Calculated properties

With r²SCAN+rVV10, we obtain for Pb2F3 (space group P4/nmm) a magnetization M of 0.00 Bohr magnetons per atom. Calculations on Ta3Al3Bi4 (space group P6/mmm) with r²SCAN+rVV10 yield a formation energy from the elements of 0.27 eV/atom.